| formula | space group | method | AFQMC correction to E_coh [eV/atom] |
|---|---|---|---|
| SrGeO4H2 | I-42d | AFQMC on cohesion (against r2SCAN) | 0.00 |
| BrF3 | Cmc21 | AFQMC on cohesion (against r2SCAN+rVV10) | -0.18 |
| vacancy-ordered double perovskite Cs2TeBr6 | Fm-3m | AFQMC on cohesion (against r2SCAN+rVV10) | -0.07 |
| SD-Li2PO2N | - | AFQMC on cohesion (against r2SCAN) | 0.04 |